First-principles data

PBEsol predicts that Rh-site Re impurity at the edge dislocation (b = 1/2⟨110⟩) in Rh (space group Fm-3m, no. 225) (b = 1/2⟨110⟩, line direction ⟨112⟩, slip plane (111), defect spacing of 9.3 Å along the line) has a Re nearest-neighbour distance at the dislocation core of 2.61 Å, a Löwdin atomic charge of Re at the dislocation core of 0.29 e, a core-centre distance of the minimum-energy site of 4.3 Å and an excess Voronoi volume of its most stable site in the clean dislocation core of 4.8 %.